SnBr₂ (P3̄m1) | DFT (LDA) | theoretical E_g^dir: 1.625 eV; vs experimental value: SnBr2 (Pnma): band gap = 3.4 eV
TiSiO₄ (Cc) | DFT-PBEsol | ΔH_f: -2.96 eV/atom
ordered Cd₀.₅Hg₀.₅S (P3m1), -3.6% (101̄0) biaxial strain, out-of-plane dimension fixed | DFT-PBEsol | frequency of the lowest Γ-point optical mode (negative values denote imaginary frequencies): 16.33 cm^-1
ordered CsCl₀.₆Br₀.₄ (Cmmm), -1% uniaxial strain parallel to [010] | DFT-PBEsol | atomic volume: 35.5 A^3/atom